DFT results

La4Ag3 (space group I4/mmm, #139) by DFT (r2SCAN) → mean Bader charge (La) 0.78 e, mean Bader charge (Ag) -1.03 e